Within HSE06, erbium thulium tungsten nitride (ErTmW<sub>2</sub>N<sub>6</sub>) [C2/c] (remark: 4f levels left out) is found to have a theoretical band gap E<sub>g</sub> of 3.30 eV.

Within HSE06, strontium gallium molybdenum oxide (Sr<sub>4</sub>GaMoO<sub>8</sub>) [Cmmm] is found to have a theoretical band gap E<sub>g</sub> of 1.57 eV.

Within r²SCAN, scandium cobalt germanide (ScCo<sub>2</sub>Ge) [Fm-3m] is found to have a theoretical band gap E<sub>g</sub> of 0.00 eV.

Within r²SCAN, molybdenum boride (Mo<sub>5</sub>B<sub>3</sub>) [I4/mcm] is found to have a theoretical band gap E<sub>g</sub> of 0.00 eV.

Within r²SCAN, CsP2AtO8 [C2/m] is found to have a theoretical band gap E<sub>g</sub> of 3.63 eV.

URbOBr<sub>4</sub> [C2/m] was studied in HSE06, where its theoretical band gap E<sub>g</sub> equals 3.19 eV.

Ag2NiO3 [P-3m1] was studied in HSE06, where its theoretical band gap E<sub>g</sub> equals 0.00 eV.

C26H20CoN10S2 [C2/m] was studied in r2SCAN+rVV10, where its theoretical band gap E<sub>g</sub> equals 1.52 eV.

C<sub>12</sub>H<sub>9</sub>NO<sub>3</sub> [P-1] was studied in HSE06, where its theoretical band gap E<sub>g</sub> equals 2.48 eV.

C17H19ClO [P-1] was studied in HSE06, where its theoretical band gap E<sub>g</sub> equals 5.12 eV.

Within HSE06, gallium tin selenide (GaSnSe<sub>3</sub>) [Cmc2<sub>1</sub>] is found to have a theoretical band gap E<sub>g</sub> of 0.00 eV.

C<sub>10</sub>H<sub>10</sub>Cl<sub>2</sub>CuN<sub>2</sub> [P2<sub>1</sub>/c] was studied in HSE06, where its theoretical band gap E<sub>g</sub> equals 3.43 eV.